Simulation summary

amorphous Hf89Si6Ta5 oxide | r²SCAN+rVV10 (remark: a learned potential made the glass) | harmonic heat capacity at 100 K 0.118 J/g·K | harmonic heat capacity at 150 K 0.175 J/g·K | harmonic heat capacity at 200 K 0.220 J/g·K | harmonic heat capacity at 250 K 0.254 J/g·K | harmonic heat capacity at 300 K 0.279 J/g·K | harmonic heat capacity at 400 K 0.312 J/g·K
62.4ZrO2·15.6La2O3·22TiO2 glass | r²SCAN+rVV10 (remark: a learned potential made the glass) | average Born effective charge of La 4.31 e | average Born effective charge of O -2.57 e | average Born effective charge of Ti 4.69 e | average Born effective charge of Zr 5.10 e
amorphous SnO2, Al on Sn's site, mean over sites | HSE06 (remark: this method missed its lab check; a learned potential made the glass; often inside a band) | vertical charge transition level above the VBM, charge 0 to -1 2.64 eV | vertical defect level below E_c, charge state 0 to -1 -0.34 eV
amorphous HfO2 | r²SCAN+rVV10 (remark: a learned potential made the glass) | harmonic heat capacity at 500 K 0.317 J/g·K | harmonic heat capacity at 600 K 0.328 J/g·K
amorphous Zr51Ca28Ti16P5 | r2SCAN (remark: a learned potential made the glass; the alloy has partly unmixed) | harmonic heat capacity at 100 K 0.262 J/g·K | harmonic heat capacity at 150 K 0.314 J/g·K | harmonic heat capacity at 200 K 0.337 J/g·K | harmonic heat capacity at 250 K 0.349 J/g·K | harmonic heat capacity at 300 K 0.356 J/g·K | harmonic heat capacity at 400 K 0.363 J/g·K
48.5ZnO·17In2O3·30.3SnO2·4.2Ga2O3 glass | r²SCAN+rVV10 (remark: a learned potential made the glass; this method failed its lab check; its conductivities tend to be low) | Allen-Feldman thermal conductivity at 300 K 0.763 W/mK | thermal diffusivity κ/(ρc) at 300 K 0.301 mm²/s
52SiO2·48CaO glass | r²SCAN+rVV10 (remark: a learned potential made the glass) | ρ 2.774 g/cm^3 | Young's modulus 66.460 GPa | mean cationic coordination number ⟨CN⟩ 4.987 | mean bond length 2.064 Å | E_form -3.198 eV per atom
57.7PbO-19.4Bi2O3-22.9SiO2 glass (mol%) | r²SCAN+rVV10 (remark: a learned potential made the glass; the cells have voids) | clamped-ion relative permittivity 4.41 | relative permittivity ε_r (static) 20.4
glassy Fe69Mo7P24 | r2SCAN (remark: a learned potential made the glass) | harmonic heat capacity at 500 K 0.455 J/g·K | harmonic heat capacity at 600 K 0.460 J/g·K
85SiO2·15SrO glass | r²SCAN+rVV10 (remark: a learned potential made the glass) | clamped-ion relative permittivity 2.33 | relative permittivity ε_r (static) 5.51
50.8Ta2O5·41.3ZrO2·7.9Al2O3 glass | r²SCAN+rVV10 (remark: a learned potential made the glass; this method failed its lab check; its conductivities tend to be low) | AF thermal conductivity at 600 K 0.899 W/mK
amorphous Fe45B26Co18Nb11 | r2SCAN (remark: a learned potential made the glass) | harmonic heat capacity at 500 K 0.475 J/g·K | harmonic heat capacity at 600 K 0.484 J/g·K
38.5Ta2O5·46.2BaO·15.4Al2O3 glass | r²SCAN+rVV10 (remark: a learned potential made the glass; this method failed its lab check; its conductivities tend to be low) | Allen-Feldman thermal conductivity at 300 K 0.536 W/mK | thermal diffusivity κ/(ρc) at 300 K 0.265 mm²/s
55Al2O3·23.3SiO2·21.7CaO glass | r²SCAN+rVV10 (remark: a learned potential made the glass) | harmonic heat capacity at 500 K 0.978 J/g·K | harmonic heat capacity at 600 K 1.03 J/g·K
58SiO2·26BaO·16ZrO2 glass | r²SCAN+rVV10 (remark: a learned potential made the glass) | average Born effective charge of Ba 2.67 e | average Born effective charge of O -1.87 e | average Born effective charge of Si 3.18 e | average Born effective charge of Zr 4.48 e
Hf0.64La0.36O1.149N0.447 glass | r²SCAN+rVV10 (remark: a learned potential made the glass; this method failed its lab check; its conductivities tend to be low) | Allen-Feldman thermal conductivity at 300 K 0.741 W/mK | thermal diffusivity κ/(ρc) at 300 K 0.328 mm²/s